Simulation summary

crystal & symmetry & theory & remark & result \\
\hline
trigonal ordered ZnSe$_{0.5}$Te$_{0.5}$ & P3m1, No. 156 & DFT-PBEsol & - & average volume per atom 25.1 Å^3/atom \\
orthorhombic SnIn$_2$AgAu$_4$ & Pmm2, No. 25 & DFT-PBEsol & doubtful: the k-mesh, or the interpolation on it, may be too coarse & density of states N(E) averaged over approximately E$_F$ ± 0.2 eV 0.324 states/eV per atom \\